Calculated properties

Crystal, Symmetry, Method, Computed VBM–CBM gap [eV]
monoclinic Nb12WO33, -, HSE, 3.44
rhombohedral ordered Ba0.8Sr0.2ZrO3, #166, HSE, 4.72